Computed values

Q: What does r²SCAN+rVV10 give for tetragonal In$_4$GaAs$_5$ (No. 82)?
A: The net magnetic moment μ is 0.00 μ_B/atom.

Q: What does PET-MAD give for TiTaC2 (I41/amd) (temperature: 1600)?
A: The CTE anisotropy Δα (max − min over a, b and c) between 300 K and 1600 K, from MD using a universal MLIP is 0.6 10⁻⁶/K.

Q: What does r²SCAN+rVV10 give for Hg3Te2S (P-4m2) (remark: with most of the surface rearranged)?
A: The Wulff-averaged surface energy is 0.25 J/m², the dominant facet family's share of the equilibrium crystal shape (ECS) area is 41 %, the flatness of the Wulff construction is 1, the elongation of the equilibrium morphology is 1, the Wadell sphericity of the Wulff polyhedron is 0.91 and the ΔE$_f$ (5 nm particle) is -0.092 eV per atom.

Q: What does HSE06 give for delafossite YCuO$_2$ (No. 166)?
A: The calculated direct gap E$_g$^dir is 4.03 eV.

Task: estimate the r2SCAN result for the (0001) surface of Ta3Zn2N2 (P63/mmc).
Answer: work function 4.72 eV

Task: estimate the r²SCAN+U result for triclinic Cs$_8$Mo$_3$O$_{12}$(AsO$_4$) (No. 2).
Answer: mass density 4.32 g cm⁻³ and decomposition energy ΔE$_d$ (compound minus competing phases) 26 meV per atom

Task: estimate the r²SCAN+rVV10 result for the (110) surface of Sr2La5O3N4 (I4/mmm).
Answer: surface formation energy 0.81 J/m²

Q: What does r2SCAN give for orthorhombic Ba$_2$Ni$_2$Sn$_3$Sb (No. 51)?
A: The volume is 26.3 Å3/atom.

Q: What does r²SCAN+rVV10 give for Pb₇LaGdTh₇Cl₄₈ (P1)?
A: The calculated bandgap is 3.73 eV.

Q: What does r²SCAN+rVV10 give for Tl2In2SiS6 (I4/mcm)?
A: The ΔE$_f$ is -0.70 eV per atom.

Task: estimate the r²SCAN+rVV10 result for GeTaSe2 (P-6m2).
Answer: mass density 7.84 g cm⁻³, decomposition energy ΔE$_d$ (compound minus competing phases) 208 meV per atom, cohesive energy E$_c$ 4.95 eV per atom and DOS at the Fermi level 0.49 per eV per atom

Q: What does PBEsol against the same mixture relaxed again give for rhombohedral CuAl$_{31}$As$_{31}$I (No. 160) (compare: mixture)?
A: The ΔE vs. competing-phase mixture (PBEsol) is 24 meV per atom.